| Formula | Space group | Case | Functional | Remark | Result |
|---|---|---|---|---|---|
| GaAl3As3Sb (010) surface | Cm, monoclinic | 4.1 Å film | DFT (LDA) | - | electron affinity 4.0 eV |
| A-type Y2O3 | P-3m1 | N substituting for O (6-fold site), 5.56% N | vdW-DF-C09 | - | net spin moment of the cell 1 μB; largest spin moment on one atom 0.775 μB |
| K4NaAgCl6 | Cmmm, orthorhombic | - | PBE+D3 | doubtful: it includes the strain energy of another functional's geometry | energy of mixing from K2NaCl3 and K2AgCl3 in the I4/mmm structure 0.120 meV/atom |
| Sn3SSe2 (10-10) surface | P-3m1, trigonal | 7.2 Å film | DFT-HSE06 | - | calculated band gap 1.1 eV |